DFT results

We ran DFT-PBEsol on PtW (P4/mmm, no. 123) and found that its density of states within about 0.2 eV of the Fermi energy is 0.718 states/eV per atom and its Fermi-surface average of vF is 4.752 10⁵ m/s. When Ni3RuSi4 (Pm, no. 6) (+1% (001) biaxial strain) is calculated with DFT (LDA), the density of states within about 0.2 eV of the Fermi energy is 0.240 states/eV per atom. When L21 Fe2MnSi is calculated with DFT-PBE (remark: not the ground state), the density of states within about 0.2 eV of the Fermi energy is 1.019 states/eV per atom, the Fermi-surface average of vF is 1.282 10⁵ m/s, the spin polarization P close to the Fermi level is 97.99 %, the C11 is 254.2 GPa, the C12 is 231.6 GPa and the C44 is 170.2 GPa. We ran WC on BiSb (P63/mmc, no. 194) (remark: doubtful) and found that its density of states within about 0.2 eV of the Fermi energy is 0.445 states/eV per atom. When Ti4CN3 (Cmmm, no. 65) (+1% (001) biaxial strain) is calculated with r2SCAN+rVV10, the density of states within about 0.2 eV of the Fermi energy is 0.357 states/eV per atom. When Ru4RhCo3 (Pmm2) (+1% biaxial strain in the (001) plane) is calculated with DFT-PBEsol, the density of states within about 0.2 eV of the Fermi energy is 1.192 states/eV per atom, the spin polarization P close to the Fermi level is 0.24 %, the maximum spin magnetic moment on a single atom is 1.074 Bohr magnetons, the E_strain is 4.074 meV per atom and the mean in-plane stress σ∥ (positive = tensile) is 5.451 GPa. We ran DFT-PBE on SnMgLi (P63/mmc, no. 194) (lattice fixed to that of LiHgSn) (remark: doubtful) and found that its density of states within about 0.2 eV of the Fermi energy is 0.378 states/eV per atom. We ran RPBE on a 2D slab of NiO and found that its density of states within about 0.2 eV of the Fermi energy is 0.619 states/eV per atom, its spin polarization P close to the Fermi level is -48.93 % and its maximum spin magnetic moment on a single atom is 1.022 Bohr magnetons. When SnNiAg2 (P4/nmm, no. 129) is calculated with DFT-PBE, the density of states within about 0.2 eV of the Fermi energy is 0.431 states/eV per atom. We ran DFT (LDA) on Pt5Y (P6/mmm, no. 191) (remark: doubtful) and found that its density of states within about 0.2 eV of the Fermi energy is 0.633 states/eV per atom. When RuTiSr2O6 (P4/mmm, no. 123) (+2.4% (100) biaxial strain) is calculated with DFT-PBEsol, the density of states within about 0.2 eV of the Fermi energy is 0.355 states/eV per atom, the spin polarization P close to the Fermi level is 5.35 % and the maximum spin magnetic moment on a single atom is 0.164 Bohr magnetons. When Ge3Si2C3 (Pm, no. 6) is calculated with DFT (LDA), the density of states within about 0.2 eV of the Fermi energy is 0.059 states/eV per atom.